{"compound": "CdZn3Se4", "space_group": "Pmm2", "method": "r2SCAN", "mean atomic volume [Å^3/atom]": 24.1}
{"compound": "Ta5Ru", "space_group": "Cmmm, #65", "method": "PBEsol", "N(E) within ~0.2 eV of E_F [states/eV per atom]": 0.783, "Voigt–Reuss–Hill shear modulus [GPa]": 75.80, "modulus of elasticity (Hill average) [GPa]": 204.8, "Poisson's ratio (Hill)": 0.351, "longitudinal wave velocity of the polycrystalline aggregate [km s⁻¹]": 4.469, "transverse elastic wave velocity in the polycrystal [km s⁻¹]": 2.139}
{"compound": "hafnium titanate (HfTiO4)", "space_group": "I4_1md, #109", "system": "uniaxial [001] strain of +3.6%", "method": "r2SCAN", "remark": "without LO-TO splitting", "highest optical phonon frequency at Γ [cm^-1]": 810}
{"compound": "ZnIn2PbCl6", "space_group": "R3, #146", "method": "HSE06", "formation energy from the elements [eV per atom]": -1.06}